Compound & Symmetry & Theory & Result \\
\hline
YCuS2 & Pnma & r²SCAN & G-modulus 31.8 GPa; E 84.0 GPa; Poisson's ratio 0.32; D$_{calc}$ 4.34 g cm⁻³; bulk modulus B 77.0 GPa; universal anisotropy index (5G_V/G$_{R}$ + K$_{V}$/K$_{R}$ − 6) 0.41 \\
Mg7Ga5Sn & Imm2 & r²SCAN & L* value 93; CIE 1976 a* coordinate 0.00; colour coordinate b* 0.00; chroma in the CIE L*a*b* colour space 1 \\
Ti$_{3}$Rh & Cmcm & r²SCAN & Fermi-level DOS projected onto Ti 3d orbitals (per eV per Ti atom) 0.66; Fermi-level DOS projected onto Rh 4d orbitals (per eV per Rh atom) 0.14 \\
CaY2Ga9 & P4/mmm & r²SCAN & unscreened Drude plasma energy 6.72 eV; lowest plasmon energy 13.90 eV; plasmonic quality factor −ε$_{1}$/ε$_{2}$ at 633 nm 0.71; solar absorptivity of the opaque material 25 %; T$_{lum}$ (film thickness 10 nm) 13 %; hyperbolic bandwidth 0.00 eV \\